Task: estimate the r2SCAN+U result for FFe3NiO5 (C2).
Answer: crystal density 5.26 g/cm³ and energy relative to the most stable decomposition products 29 meV/atom

Q: What does r2SCAN give for Rb2K2ZrPo4 (P4/nmm)?
A: The crystal density is 5.22 g/cm³, the energy relative to the most stable decomposition products is 169 meV/atom, the cohesive energy per atom is 2.83 eV per atom and the density of states at the Fermi level is 0.38 per eV per atom.

Task: estimate the r2SCAN+U result for Ca3CoO6Zn (R-3c).
Answer: crystal density 4.53 g/cm³ and energy relative to the most stable decomposition products 3 meV/atom

Task: estimate the r2SCAN result for AlO4P (Cc).
Answer: crystal density 2.15 g/cm³, energy relative to the most stable decomposition products 203 meV/atom and cohesive energy per atom 5.71 eV per atom
Experiment gives AlO4P (trigonal, P3121) a density of 2.566 g/cm³ (293 K).

Q: What does r2SCAN+rVV10 give for CrCs8FN9O5 (P1)?
A: The crystal density is 3.95 g/cm³ and the cohesive energy per atom is 3.99 eV per atom.

Q: What does r2SCAN give for ZrSnGe (Fdd2)?
A: The crystal density is 7.64 g/cm³, the energy relative to the most stable decomposition products is 129 meV/atom, the cohesive energy per atom is 4.73 eV per atom and the density of states at the Fermi level is 0.32 per eV per atom.

Q: What does r2SCAN give for Zr3O (Imma)?
A: The crystal density is 6.68 g/cm³, the energy relative to the most stable decomposition products is 6 meV/atom, the cohesive energy per atom is 6.49 eV per atom and the density of states at the Fermi level is 0.31 per eV per atom.

Task: estimate the r2SCAN result for FeAlSi (Cmce).
Answer: crystal density 4.51 g/cm³, energy relative to the most stable decomposition products 163 meV/atom, cohesive energy per atom 4.42 eV per atom and density of states at the Fermi level 0.34 per eV per atom

Task: estimate the r2SCAN result for N2Nb3 (R-3c).
Answer: crystal density 8.20 g/cm³, cohesive energy per atom 6.91 eV per atom and density of states at the Fermi level 0.507 per eV per atom

Task: estimate the PBEsol result for B2 TiZn (Pm-3m).
Answer: crystal density 6.32 g/cm³, energy relative to the most stable decomposition products -8 meV/atom and density of states at the Fermi level 0.22 per eV per atom

Q: What does r2SCAN give for Co8Ni3 (C2/m)?
A: The crystal density is 9.16 g/cm³, the energy relative to the most stable decomposition products is 22 meV/atom, the cohesive energy per atom is 4.71 eV per atom and the density of states at the Fermi level is 0.75 per eV per atom.

Task: estimate the r2SCAN+U result for MnCrOF2 (P-1).
Answer: crystal density 4.21 g/cm³ and energy relative to the most stable decomposition products 129 meV/atom